Computed values

crystal	space group	theory	color coordinate L*	CIE 1976 a* coordinate	CIELAB b* (+ yellow, − blue)	chroma (C*$_{ab}$)
Hf2CoIr	P4/mmm	r²SCAN	73	-2	3	3